| Crystal | Space group | Case | Theory | Remark | Result |
|---|---|---|---|---|---|
| amorphous Ga-Zn-O with Ga:Zn = 1:2 | - | Zn atom (with a share of the trapped electrons; neighbours O at 1.96, 1.99 and 2.07 Å; nearest metal Ga at 2.55 Å; 1.65 Å from the defect) at an O vacancy (charge 0; the missing O was bonded to 1 Ga and 3 Zn; nearest metals Ga at 1.4 Å, Zn at 1.6 Å, Zn at 2.2 Å, Zn at 2.3 Å and Zn at 3.2 Å) | r2SCAN | a learned potential made the glass | s-electron gain inside the atomic sphere vs. the same atom with no defect 0.05 |
| bare m-HfO2(-111) surface | - | recoil ejection of Hf from the surface, velocity given to the Hf atom at 25° from the outward normal, random unshadowed azimuth, Hf-O bonds to the surface: 6, 0.91 Å beneath the highest atom, 1.31 nm² cell, T = 0 K | RPBE on r2SCAN geometries | not checked against measurements | single-point removal energy of neutral Hf with no geometry optimization 22.29 eV |
| O vacancy in an m-HfO2(001) stack contacted on both sides by Ti3AlC(001) electrodes | - | in m-HfO2, 4.3 Å from the outermost atomic plane of the electrode at interface 2, coordinated by 4 Hf, 7.5×10¹³ cm⁻² | LAK | one site in one model; only its sign was checked against measurements | Δφbn (positive if EWF rises) 0.00 eV |
| scandium and tungsten co-doped tetragonal-phase HfO2 (P42/nmc), at 12.5% and 6.25% of cation sites, respectively | - | no applied stress, one SQS realization with cell contents Hf26Sc4W2O64 | r2SCAN+rVV10 | not checked against measurements; the tetragonal cell is distorted, and is tetragonal only on average; the atoms moved further after the cell was relaxed, which leaves some stress | calculated energy band gap (counting any defect levels) 3.4 eV |
| tetragonal STO | - | Ru_Ti, charge -1, spin 1/2, about C4h symmetry, nucleus: Ru with 6 O at 1.99 to 2.03 Å, part of the defect and with the most spin | DD-PBE0 on HSE06 geometries | some of the distortion may be the host's own | ∫(ρ↑ − ρ↓) dV over the atom's Voronoi cell 0.777 electrons |
| cleavage of the Zr–O bond by H2O2 (O–O bond retained) in water for the Zr(OH)2F-OZr(OH)3 cluster model of ZrO2 | - | 3 extra explicit H2O, [etchant] = 1 M, incoming ligand coordinates to the metal first | r2SCAN-D4/SMD//B3LYP-D4 | this method missed its lab check; in ωB97M-V/SMD it lies below a neighboring minimum, so is no barrier from that side; includes the metal's uptake of water; the metal may hold too few waters; forms with a further bridge, which can be much lower, were left out | TS3 free energy referenced to the free reactants (H transfer, 25 °C) -107.1 kJ mol⁻¹ |
| RhAl | Pm-3m | interstitial P, most stable site, P next to 2 Al and 4 Rh | r2SCAN | - | P Bader charge -1.17 e; QTAIM atomic basin volume of P 15.1 Å^3 |
| InAl3P4 | P-43m, no. 215 | O_i, ordered alloy | r2SCAN with HSE06 band edges | a lower state may be missing; a further charge may be stable | maximum stable charge state, q_max 0.00 e; minimum stable charge state -2 e |
| dissociation step *CH3C(O)2CHCO → *CH3C(CH)(O)O + *CO on the (100) facet of Ir | - | - | r2SCAN+rVV10//rev-vdW-DF2 | the same calculation in rev-vdW-DF2 missed its lab check | activation barrier relative to the adsorbed reactant 0.95 eV |
| clean TiN(100) | - | one impact of a neutral 25 eV Ar atom, launched straight down at a 0 K slab, toward a spot 0.1 Å from the middle of the widest space between top atoms, on a line 1.40 Å from one top N and 1.58 Å from a second, depths counted down from the highest host atom, negative values lying above it | r2SCAN molecular dynamics | one trajectory, not a mean | instantaneous slab kinetic energy (t = 204.4 fs) 8.15 eV; instantaneous slab kinetic energy (t = 246.3 fs) 7.19 eV |
| C | Fd-3m | Cd on C's site, charge 0, spin 1, about C3v symmetry, nucleus: C with 4 C at 1.52 to 1.54 Å, 3.68 Å from the atom with the most spin, mean of 6 alike | PBEsol on HSE06 geometries | - | carbon-13 contact hyperfine coupling 3.01 MHz; anisotropic ¹³C HFC A_aniso (A∥ = A_iso + 2A_aniso) 0.76 MHz; ∫(ρ↑ − ρ↓) dV over the atom's Voronoi cell 0.010 electrons |
| reaction AlH3(N(CH3)3)* → AlH3* + N(CH3)3* on Al/Sc-terminated Al3Sc(111) precovered with 3.4 N(CH3)2 per nm² | - | supercell area of 1.16 nm² | RPBE//rev-vdW-DF2 | the layer rearranges into a higher form than its reference, and a lower one may exist; an adsorbed state may be short-lived; only an estimate, as no saddle converged; the reactant is unbound in this method, so this means little | activation barrier relative to the adsorbed reactant 0.27 eV |
| Si3H8_ad → SiH3SiH2SiH2_ad + H_ad on RhSi(011) (MnP-type, Si-terminated, axes b < a < c) | - | - | harmonic transition-state theory on RPBE//rev-vdW-DF2 | it probably has a faster way to split | log10 of the reverse rate constant in s⁻¹ at 300 °C, per site at unit coverages 4.0; log10 of the reaction probability per gas-surface collision at 300 °C -7.7 |
| glassy GeSe | - | one H2 molecule, at one cell's bottleneck, in a ring of 11 Ge and 5 Se atoms, centred 2.08 Å from the nearest atom of the undisturbed glass, closest contact H to Se 2.41 Å | PBE0-D3(BJ) on r2SCAN+rVV10 geometries | not checked against measurements; a learned potential made the glass | permeation energy barrier ΔE_perm (top of the easiest pathway through the glass, with the free gas as zero) 0.65 eV; migration barrier from the lowest-energy site to the highest saddle point on the most favorable path through the glass 0.71 eV |
| second intermediate in the aqueous cleavage of the Si-O bond of SiF3-OSi(OSiH3)3 (a cluster model of SiO2) by water (helped by H3PO4) | - | 3 further explicit waters, etchant at 1 mol/L, associative path; at this point: adduct | ωB97M-V/SMD//B3LYP-D4 | - | Si-O WBO (bond to leaving group) 0.67; IAO atomic charge at the Si centre 2.00 e; charge of the departing O atom in the intrinsic atomic orbital basis -1.02 e |
| bare wurtzite ZnO(10-10) | - | ordered monolayer of the thiol C6H6S (R-SH → RS* + H*, R = phenyl, H* on a surface anion) | rev-vdW-DF2 | this kind of calculation missed its lab check | energetically most favorable coverage on a per-molecule basis (out of 2.39, 2.98 and 3.98) 2.39 molecules/nm² |
| iron monoaluminide (FeAl) | Pm-3m, no. 221 | under (110)[001] shear, all other stress components relaxed | r2SCAN | a lower, probably false magnetic state was set aside; run without spin, though a magnetic state lies lower at the highest stress; past the first instability in r2SCAN | length of the most stretched Fe–Al bond at 17.5% shear strain 2.724 Å; length of the most stretched Fe–Al bond at 21% shear strain 2.786 Å; length of the most stretched Fe–Al bond at 24.5% shear strain 2.850 Å; length of the most stretched Fe–Al bond at 28% shear strain 2.915 Å; length of the most stretched Fe–Al bond at 31.5% shear strain 2.978 Å; length of the most stretched Fe–Al bond at 35% shear strain 3.040 Å |
| α-aluminum oxide | R-3c, no. 167 | Mo_i, charge +1, spin 1/2, about Ci symmetry, nucleus: Al with 6 O at 1.84 to 1.98 Å, 3.69 Å from the atom with the most spin, mean of 2 alike | DD-PBE0 on HSE06 geometries | the isotropic part lacks core polarization | ²⁷Al Fermi contact coupling A_iso 2.86 MHz; b(²⁷Al) = (A∥ − A_iso)/2 0.54 MHz |
| silicon carbide (SiC) | P6_3mc, no. 186 | chlorine on the carbon sublattice at the C core of a basal 90° Shockley partial, 4H polytype, Burgers vector 1/3⟨1-100⟩, line along ⟨11-20⟩, glide plane (0001), core structure: glide set, with the double-period reconstruction, one defect per 12.3 Å of line | HSE06 on r2SCAN geometries | not checked against measurements | (+2/+1) transition level above the bulk valence band maximum for the defect in bulk material 2.23 eV; (+1/0) transition level above the bulk valence band maximum for the defect in bulk material 2.52 eV; (0/-1) transition level above the bulk valence band maximum for the defect in bulk material 2.86 eV |
| c-[C(CHCH)CHCHCHCH]* → CHCHCHCHCCHCH* on Rh(100) | - | - | RPBE//rev-vdW-DF2 | - | activation barrier relative to the adsorbed reactant 1.07 eV |
| bilayer of PtSSe (Se-Pt-S from the bottom) on PtSSe (S-Pt-Se from the bottom) sliding from AbC AbC to AbC BcA stacking | - | site letters run upward through the stack, cations lowercase and anions uppercase | rev-vdW-DF2 | not checked against measurements; sensitive to the choice of valence shells | interlayer binding energy per unit area in AbC AbC stacking 19.99 meV/Å^2; sliding activation energy out of AbC AbC stacking 29.77 meV per unit cell; area-normalised sliding barrier from the AbC AbC stacking 2.612 meV/Å^2; sliding activation energy out of AbC BcA stacking 12.51 meV per unit cell; maximum lateral shear stress between the layers, starting from AbC AbC stacking 645 MPa |
| single layer PbGeSe2 of SnS type (upper: Ge and Se, lower: Pb and Se) | - | polar input structure, geometry optimized | PBEsol | not checked against measurements | valence band maximum with respect to the top-surface vacuum level -4.945 eV; energy of the conduction band bottom with the top-side vacuum level set to zero -3.954 eV |
| amorphous oxide with a metal composition of In:Ga:Zn = 1:1:4 | - | O atom (bonded to 1 Ga and 2 Zn at 1.83 to 1.96 Å) (the lower in coupling of 2 such), quenched structure 5, no defects | r2SCAN | such values missed their lab check; a learned potential made the glass | electric quadrupole coupling constant C_Q of the O-17 nucleus 4.74 MHz; electric-field-gradient (EFG) asymmetry η 0.21 |
| product complex of the gas-phase protolysis TaCp(CO)4 + HCl → TaCl(CO)4 + CpH | - | 2S+1 = 1 | r2SCAN-D4//ωB97X-D3(BJ) | not checked against measurements | relative enthalpy ΔH at 298 K (isolated reactants taken as zero) 26.7 kJ mol⁻¹ |
| amorphous InGaZnO4 (cooled at 270 K/ps) | - | O atom (neighbours Ga at 1.93 Å (which has 5 O), Zn at 2.03 Å (5 O), In at 2.12 Å (6 O), In at 2.28 Å (6 O)), defect-free, quenched sample 5, rearranged to a lower form, 1 eV broadening, energy scale calibrated to ZnO's measured peak | LAK with a full core hole on r2SCAN geometries | such values missed their lab check; a learned potential made the glass | oxygen K-edge photoabsorption onset (defined by σ reaching 0.25 Mb) 532.29 eV; normalized first moment of the O K-edge XAS spectrum over 528–548 eV 538.53 eV; E_peak (O K-edge XAS, peak 1 of 3) 534.3 eV; energy of the 2nd of 3 maxima in the oxygen K-edge X-ray absorption spectrum 537.6 eV; energy of the 3rd of 3 peaks in the O K-edge XAS spectrum 539.6 eV |
| amorphous In-Ga-O with In:Ga = 1:1 | - | O atom (of those within 4 Å) whose 1s level changes most at an O vacancy (charge 0) | HSE06 ΔSCF on r2SCAN geometries | not checked against measurements; a learned potential made the glass; some sites may ionize in a larger cell; some sites aren't minima in HSE06; some sites include a lasting rearrangement of the glass | average O 1s BE shift for the 3 sites with 2 In and 2 Ga nearest neighbors (vs. the O mean in the defect-free film) 0.09 eV; O 1s XPS binding-energy shift from the element's average in the defect-free film (mean over the 3 sites 3-fold coordinated by In) -0.53 eV; average O 1s BE shift for the 3 sites with 3 In and 1 Ga nearest neighbors (vs. the O mean in the defect-free film) -0.06 eV; average O 1s BE shift for the 5 sites with 1 In and 2 Ga nearest neighbors (vs. the O mean in the defect-free film) -0.20 eV |
| adsorbed Mg monomer on fully Cl-capped Si(111) (one Cl per topmost Si) | - | - | PBEsol | the same calculation in r2SCAN+rVV10 missed its lab check on barriers; the adatom is metastable, as it's lower once it enters or rearranges the surface | adatom migration barrier for hopping in the most favorable direction 0.283 eV |
| otherwise clean 2×1-reconstructed Ge(001) under an in-plane strain of −3.0% | - | reaction PH2* → PH* + H* (decomposition of an adsorbed fragment; the group's H moves to a surface Ge atom that is two bonds from its site, and its P atom bonds to a surface Ge atom that is two bonds from its site) at the two atoms of one dimer (Ge-PH2 and Ge-H), 2.41 nm² supercell | transition-state theory on RPBE//r2SCAN+rVV10 | r2SCAN+rVV10 missed its lab check on barriers; may be too high, as neighbouring dimers tilt alike at a saddle | log10[k(300 °C)/s⁻¹] 3.4; log10[k(400 °C)/s⁻¹] 4.9; log10[k(500 °C)/s⁻¹] 5.9 |
| non-crystalline Ga2O3 | - | Ga atom (bonded to 5 O; 2.44 Å from the defect) at an O vacancy holding two H (charge +2; as one H on metal and a hydroxyl; the missing O was bonded to 3 Ga; nearest metals Ga at 1.9 Å, Ga at 2.3 Å, Ga at 2.5 Å, Ga at 2.7 Å and Ga at 2.9 Å) | r2SCAN | such values missed their lab check; a learned potential made the glass | ⁷¹Ga quadrupole coupling constant (C_Q) -5.6 MHz; electric-field-gradient (EFG) asymmetry η 0.82 |
| the aqueous cleavage of the Si-Si bond of SiH(SiH3)F-SiH3 (a cluster model of silicon) by OH⁻ | - | 3 further explicit waters, etchant at 1 mol/L, an alternative to the lowest path found, associative path | ωB97M-V/SMD//B3LYP-D4 | this method missed its lab check | maximum Gibbs energy rise from the reactants or any minimum to a later transition state at 25 °C 30.0 kJ mol⁻¹ |
| trimolybdenum silicide (Mo3Si) | Pm-3n, no. 223 | V_Si–Ar complex | RPBE on rescaled r2SCAN geometries | not checked against measurements; the small cell strains the interstitial, raising its energy | common logarithm of the vacancy content per matrix atom that puts half of the Ar in Ar–vacancy complexes at 100 °C -87.5; common logarithm of the vacancy content per matrix atom that puts half of the Ar in Ar–vacancy complexes at 400 °C -49.1; common logarithm of the vacancy content per matrix atom that puts half of the Ar in Ar–vacancy complexes at 800 °C -31.3 |
| InP | F-43m | interstitial Li at the P core of the Lomer edge dislocation, Burgers vector 1/2⟨110⟩, line along ⟨110⟩, glide plane (001), core structure: 5/7 ring, one defect per 16.7 Å of line | HSE06 on r2SCAN geometries | the same calculation in r2SCAN missed its lab check in Si; may be much too strong, as the cell's other dislocations add to the shear; only the best place tried, as it's hardly bound or is repelled; includes the potential of a charged line, which depends on the cell; the crystal between the cell's cores is strongly sheared | binding energy to the dislocation in charge state +1 (positive = attractive) -0.02 eV |